Computed values

## PtNa₂ (No. 194)
PBEsol results
volume per atom: 20 Å³ per atom

## W4SeS7 (Cm), neutral S vacancy (site 3 of 7), 24-atom cell, from the pure elements
r²SCAN+rVV10 results
remark: doubtful: it includes the strain energy of another functional's geometry
formation energy: 3.6 eV